DFT results

Q: What does r2SCAN meta-GGA give for a sheet of TiSiTe?
A: The mean distance to the nearest neighbour is 2.669 Å, the height between the outermost atoms is 6.658 Å, the lattice constant a is 3.539 Å and the mean distance from the Ti site to its 8 nearest neighbours is 2.752 Å.

Task: estimate the rev-vdW-DF2 result for Cd1 F4 Sn1 (R-3m, #166).
Answer: density 5.720 g/cm³, mean distance to the nearest neighbour 2.371 Å, lattice constant a 4.003 Å, lattice constant c 19.27 Å and mean distance from the F site to its 3 nearest neighbours 2.422 Å